H-covered Ge(100)-(2×1) at 1 ML (one H per dimer atom), reaction Ge-H* + Ta(NMe2)5 → Ge-Ta(NMe2)4* + HNMe2 (ligand exchange on a hydrogen-ended surface), in-plane supercell area 1.28 nm² / r²SCAN+rVV10 / zero-point correction to the adsorption energy before reaction: 0.01 eV / zero-point correction to the reaction energy (from the separated reactants to the separated products): 0.10 eV